Within r²SCAN+rVV10, EuMg2Sb2 (space group P-3m1, No. 164) is found to have a modulus of elasticity in shear of 30.8 GPa, a Young's modulus of 74.9 GPa, a ν of 0.21, a density of 5.07 g/cm^3, an incompressibility K of 43.5 GPa and a universal anisotropy index A^U of 0.25.

Within r²SCAN+U, FeVO3 (space group P21/c, No. 14) is found to have a modulus of elasticity in shear of 59.1 GPa, a Young's modulus of 158 GPa, a ν of 0.34, a density of 4.81 g/cm^3, an incompressibility K of 160 GPa and a universal anisotropy index A^U of 0.89.

Ca2ScRhO6 (space group P21/c, No. 14) was studied in DFT-r2SCAN, where its modulus of elasticity in shear equals 79.7 GPa, its Young's modulus equals 206 GPa, its ν equals 0.29, its density equals 4.57 g/cm^3, its incompressibility K equals 167 GPa and its universal anisotropy index A^U equals 0.16.

Within DFT-r2SCAN, HfMo2Mn9 (space group Cm, No. 8) is found to have a modulus of elasticity in shear of 84.3 GPa, a Young's modulus of 193 GPa, a ν of 0.14, a density of 8.56 g/cm^3, an incompressibility K of 88.9 GPa and a universal anisotropy index A^U of 0.07.

Within DFT-r2SCAN, MnCoB2 (space group P21/m, No. 11) is found to have a modulus of elasticity in shear of 156 GPa, a Young's modulus of 390 GPa, a ν of 0.25, a density of 7.01 g/cm^3, an incompressibility K of 258 GPa and a universal anisotropy index A^U of 0.38.

NbP4O12 (space group C2/c, No. 15) was studied in DFT-r2SCAN, where its modulus of elasticity in shear equals 30.8 GPa, its Young's modulus equals 69.7 GPa, its ν equals 0.13, its density equals 3.02 g/cm^3, its incompressibility K equals 27.0 GPa and its universal anisotropy index A^U equals 2.6.

Ca3NbN3 (space group Cmcm, No. 63) was studied in DFT-r2SCAN, where its modulus of elasticity in shear equals 48.1 GPa, its Young's modulus equals 122 GPa, its ν equals 0.26, its density equals 3.55 g/cm^3, its incompressibility K equals 84.6 GPa and its universal anisotropy index A^U equals 0.50.

Within DFT-r2SCAN, ScHf3 (space group Imm2, No. 44) is found to have a modulus of elasticity in shear of 61.0 GPa, a Young's modulus of 151 GPa, a ν of 0.24, a density of 10.6 g/cm^3, an incompressibility K of 96.0 GPa and a universal anisotropy index A^U of 0.00.